Calculations on a random alloy of Y0.75Sc0.25VO4 (space group I41/a) with DFT (r2SCAN) yield a mean nearest-neighbour Y–O distance of 2.36 Å and a mean nearest-neighbour Sc–O distance of 2.27 Å.
With hybrid DFT (HSE06), we obtain for a Sb_Si center in Si2ON2 (space group Cmc21) a (+/0) defect level above the top of the valence band of 3.15 eV, a donor ionization energy (+/0) of 3.44 eV, an acceptor ionization energy (0/-) of 3.28 eV, a (0/-) defect level below the bottom of the conduction band of 3.31 eV, a (-/3-) defect level above the top of the valence band of 5.69 eV and a (-/3-) defect level below the bottom of the conduction band of 0.90 eV.
Calculations on indium dissolved at low concentration in C40 VSi2 with DFT (r2SCAN) (remark: it replaces Si) yield an enthalpy of dissolution per solute atom at saturation of 2.14 eV and a volume change ΔV of 10.5 Å³ per solute atom.
Calculations on a V_As center in ZnGa2SiAs4 (space group I-42m) with r2SCAN with HSE06 band edges yield a (2-/3-) defect level above the top of the valence band of 1.24 eV and a (2-/3-) defect level below the bottom of the conduction band of 0.44 eV.
Calculations on F on O's site next to a vacancy of Hf in HfZrO4 (space group Pc) (an ordered alloy) with hybrid DFT (HSE06) (remark: the host may rearrange around F_O–v_Hf(0); F_O–v_Hf can rearrange into a lower defect) yield a total magnetic moment in charge state 0 of 1 Bohr magnetons.
With r2SCAN+U, we obtain for the (100) surface of La2NiO4 (space group P42/ncm) (ending in half a plane of O over O) a μ_loc (topmost Ni atoms) of 1.58 Bohr magnetons.
Calculations on the (110) DyCu4Au surface (space group F-43m) (terminated by half a plane of Cu over DyCu2Au) with DFT (r2SCAN) yield a surface energy of 1.66 J m-2.
Calculations on the (111) surface of BaSr2Ca (space group Fm-3m) (ending in Sr over Ca) with DFT (r2SCAN) yield an E_vac − E_F of 2.41 eV.